optB86b-vdW on r2SCAN geometries run on niobium(III) nitride (NbN) (P-6m2), Irᵢ defect (remark: not checked against measurements) finished: solution energy of Ir relative to bulk Ir = 11.18 eV
PBEsol on r2SCAN geometries run on tantalum(III) nitride (TaN) (P-62m), Bi_Ta defect, the lowest of the inequivalent sites, rich limits set by the pure elements or spontaneous vacancies, ignoring other compounds (remark: not checked against measurements; may not be converged with the cell's size) finished: Bi impurity formation energy in the Ta-rich limit, referenced to bulk Bi = 5.03 eV, Bi impurity formation energy in the N-rich limit, referenced to bulk Bi = 2.35 eV
r²SCAN run on Mo2C (Pbcn), Y on Mo's site, rich limits set by the pure elements or spontaneous vacancies, ignoring other compounds (remark: not checked against measurements) finished: Y impurity formation energy in the Mo-rich limit, referenced to bulk Y = 0.53 eV, Y impurity formation energy in the C-rich limit, referenced to bulk Y = 0.28 eV
r²SCAN run on ditantalum carbide (Ta₂C) (P-3m1), Fᵢ defect, most stable site, F next to 4 Ta, F taken from F2 gas (remark: not checked against measurements) finished: solution energy without ZPE correction = -0.98 eV, solution energy E_sol including zero-point energy = -0.92 eV